Simulation summary

Formula; Space group; Method; Net moment [μB/atom]; measured
orthorhombic AlCrSe3; Cmc2_1; LDA; 0.60; -
antiperovskite Mn4N; Pm-3m; HISS; 3.12; saturation moment per atom 0.2 μB (0 K)
tetragonal Ge3MoNbTi3; P4mm; r2SCAN; 0.21; -
Sr2RuCdO6; C2/m; r2SCAN; 0.20; -